{"compound": "Mg solute at the (11-23)[1-100] symmetrical tilt grain boundary in hcp Ru", "system": "solute on the Ru site 1.2 Å away from the interface plane, boundary area of 0.83 nm² per solute atom", "method": "r2SCAN meta-GGA", "remark": "this method missed its lab check", "solute binding energy relative to a substitutional site in bulk Ru, negative if bound [eV]": -0.60}
{"compound": "tin at the coincidence-lattice interface of ruthenium (0001) with the nitrogen-terminated (111) face of TiN", "system": "1.01 nm² of interface per solute atom, surface cell ratio 16:13, relative rotation 13.9°, residual TiN strain 0.3% / 0.3%", "method": "RPBE", "remark": "not checked against measurements; an idealized interface, with no sites tried inside the TiN", "solute binding energy at the most stable site relative to a substitutional site in bulk Ru, negative if bound [eV]": -0.34}